DFT results

| Formula | Functional | Root-mean-square radius [nm] |
|---|---|---|
| Si with 3×10¹³ cm⁻³ Ga at +0.52% strain | effective-mass theory with HSE06 parameters | 2.48 |